Computed values

crystal; system; functional; remark; surface energy per unit area (mean of both faces, relative to the crystal and free H2O at 0 K) [J/m2]; energy of adsorption on the initially bare film, per H2O (negative when energetically favoured) [eV]
a free-standing (110) film of 10 cation layers cut from zinc blende (F-43m) GaN; indexed on a 4.5 × 4.5 × 4.5 Å cell, 2×2 cell, with 6 H2O taken up on each face per 57 Å² cell; one-shot HSE06 on r2SCAN+rVV10 orbitals and geometries; the same calculation in r2SCAN+rVV10 missed its lab check; -0.89; -1.685